Calculations on the etch step (*O)2SiF2 + H2O(g) → (*O)SiF2(OH) + *OH (H2O breaking the Si-O back bond; once the site has reacted with 1 HF) on amorphous SiO2 with 4.1 F per nm² (at the Si that starts bonded to F at 1.56, F at 1.57, O at 1.60 and O at 1.60 Å, whose 1.60 Å bond breaks, 1.45 nm² cell) with r2SCAN+rVV10 (remark: one patch of a glass that a learned potential made; one site of one small amorphous model; the surface is metastable, as it has a lower form) yield a new Si-O bond length in the product of 1.62 Å and a new O-H bond length in the product of 0.98 Å.